crystal, symmetry, case, theory, result
TaSiC2, Cm, "Ge substituting for C (site 5 of 8), 1 in 24", HSE06, substitution energy 3.3 eV
HfZrCTe, P-3m1, -, r2SCAN, density of states N(E) averaged over approximately E_F ± 0.4 eV 0.248 states/eV per atom